{"formula": "rhombohedral Rb4Y3ScS8", "sg": "R-3m", "xc": "HSE06", "calculated Eg (with SOC) [eV]": 3.04}